First-principles data

Crystal  Space group  Theory  Theoretical VBM–CBM gap [eV]
Cd₂SnZnO₄  Pm, No. 6  r2SCAN+D3(BJ)  0.3